According to HSE, monoclinic CoReO4 (cobalt rhenium oxide) in C2/m, no. 12 has an enthalpy of formation of -1.52 eV per atom.
At the r2SCAN+U+rVV10 level, Co8AlTi3TcSi16O51 in P1 shows an enthalpy of formation of -2.58 eV per atom.
According to r²SCAN, ZrNiPd2 in P63/mmc has an enthalpy of formation of -0.67 eV per atom.
At the r²SCAN level, chalcopyrite CuBSe2 shows an enthalpy of formation of -0.19 eV per atom.
At the GGA-PBEsol level, tetragonal Ba2Sb (barium antimonide) in I4/mmm, no. 139 shows an enthalpy of formation of -0.90 eV per atom.
According to r2SCAN+rVV10, tetragonal AcNbO4 (actinium niobium oxide) in I-4, no. 82 has an enthalpy of formation of -3.45 eV per atom.
Experiment gives BeI2 (phase not stated) a formation enthalpy of -0.665 eV/atom (298.15 K). According to HSE06+D3, BeI2 in Ibam has an enthalpy of formation of -0.60 eV per atom.
At the DFT-LDA level, tetragonal intermetallic AcNiIrGa2 in P4/nmm, no. 129 shows an enthalpy of formation of -0.62 eV per atom.
At the r²SCAN level, triclinic FeSi22O44(AsO4) in P1, no. 1 shows an enthalpy of formation of -2.87 eV per atom.
At the r2SCAN+rVV10 level, tetragonal intermetallic Cs2PtIn4 in I4/mmm, no. 139 shows an enthalpy of formation of -0.21 eV per atom.
According to r²SCAN, orthorhombic Ca2Pd2Ge3 (calcium palladium germanide) in Cmcm, no. 63 has an enthalpy of formation of -0.73 eV per atom.
According to r²SCAN, hexagonal intermetallic Sc3Hf2In3 in P63/mcm, no. 193 has an enthalpy of formation of -0.34 eV per atom.
According to r2SCAN+rVV10, In in P4/mmm has an enthalpy of formation of 0.03 eV per atom.
According to r²SCAN, rhombohedral Hf3Au2N2 (hafnium gold nitride) in R-3m, no. 166 has an enthalpy of formation of -1.22 eV per atom.
According to r2SCAN+rVV10, trigonal B2PoF6 in P31, no. 144 has an enthalpy of formation of -2.63 eV per atom.
According to r2SCANh, Mg3SbN in Pm-3m has an enthalpy of formation of -0.77 eV per atom.
At the GGA-PBEsol level, orthorhombic ZrSnO4 (zirconium tin oxide) in P21212, no. 18 shows an enthalpy of formation of -2.58 eV per atom.
According to r²SCAN, monoclinic intermetallic Pd20Sn13 in C2, no. 5 has an enthalpy of formation of -0.50 eV per atom.
At the GGA-PBEsol level, LiZrTiTaC2S2 in R3m shows an enthalpy of formation of -1.22 eV per atom.
At the r2SCAN-L level, orthorhombic intermetallic TiRh3Al2 in Cmme, no. 67 shows an enthalpy of formation of -1.01 eV per atom.
According to LAK, LaBiO3 in C2/m has an enthalpy of formation of -2.53 eV per atom.
At the GGA-PBEsol level, hexagonal Sc4O (scandium oxide) in P63/mmc, no. 194 shows an enthalpy of formation of -1.20 eV per atom.
At the r²SCAN level, NiIrP in F-43m shows an enthalpy of formation of -0.52 eV per atom.
According to r²SCAN, orthorhombic intermetallic TaNiPd4Au4 in Cmmm, no. 65 has an enthalpy of formation of -0.25 eV per atom.
At the r²SCAN level, trigonal NiCuAs2 (nickel copper arsenide) in P-3m1, no. 164 shows an enthalpy of formation of -0.15 eV per atom.
According to r²SCAN, tetragonal Nb4Ge4Sb3Te in P4mm, no. 99 has an enthalpy of formation of -0.35 eV per atom.
According to r²SCAN, cubic IrSi2 (iridium silicide) in Fm-3m, no. 225 has an enthalpy of formation of -0.53 eV per atom.
According to HSE, TlAuS2 in Imma has an enthalpy of formation of -0.11 eV per atom.
Experimentally, HgTe (F-43m) has a formation enthalpy of -7.6 kcal/mol (298 K). According to DFT-LDA, coloradoite (mercuric telluride) has an enthalpy of formation of -0.13 eV per atom.
At the HSE level, rhombohedral BiRhO3 (bismuth rhodium oxide) in R-3, no. 148 shows an enthalpy of formation of -0.97 eV per atom.
At the r²SCAN level, rhombohedral PbBO3 in R-3, no. 148 shows an enthalpy of formation of -1.87 eV per atom.
According to GGA-PBEsol, hexagonal intermetallic LaNi2Ir3 in P6/mmm, no. 191 has an enthalpy of formation of -0.39 eV per atom.